Computed values

amorphous InGaZnO4 (cooled at 3 K/ps), O atom (bonded to 1 In, 1 Ga and 1 Zn at 1.85 to 2.09 Å), defect-free, quenched sample 1 by r²SCAN with semicore states (remark: such values missed their lab check; a learned potential made the glass) => oxygen-17 quadrupolar coupling C_Q 5.31 MHz